Task: estimate the optB86b-vdW on r²SCAN geometries result for Ag migration by the vacancy mechanism in TaC (space group Fm-3m) (on Ta's site, paired with a vacancy of Ta) (remark: not checked against measurements; activation energies built on it missed their lab check).
Answer: migration barrier in all three dimensions 4.51 eV and maximum saddle-point energy of the dopant-moving jumps, with the lowest dopant–vacancy pair as zero 0.67 eV

Task: estimate the HSE06 result for the titanium–vacancy pair moving on the yttrium sublattice in C-type Y<sub>2</sub>O<sub>3</sub> (path: the lowest for long-range travel, charge -2) (remark: not checked against measurements).
Answer: diffusion energy barrier 2.77 eV

Task: estimate the HSE06 result for diffusion of interstitial sodium in Ge (path: the lowest for long-range travel, charge +1).
Answer: diffusion energy barrier 0.96 eV

Task: estimate the r²SCAN result for vacancy-mediated migration of tantalum in CuAl<sub>2</sub> (space group I4/mcm) (substitutional on the Al site, paired with V_Al) (remark: not checked against measurements; activation energies built on it missed their lab check).
Answer: barrier to migration parallel to the (110) plane 1.58 eV, upper limit on the migration energy for diffusion in all three dimensions 3.23 eV and maximum saddle-point energy of the dopant-moving jumps, with the lowest dopant–vacancy pair as zero 1.58 eV